DD-RSH-CAM gives magnesium incorporated on the hafnium sublattice (Mg_Hf) in 1T-hafnium disulphide a distance between Mg and its nearest neighbor S in the 0 charge state of 2.41 Å, an off-center displacement of Mg (charge state 0) of 0.45 Å, a distance between Mg and its nearest neighbor S in the -2 charge state of 2.58 Å and an off-center displacement of Mg (charge state -2) of 0.00 Å.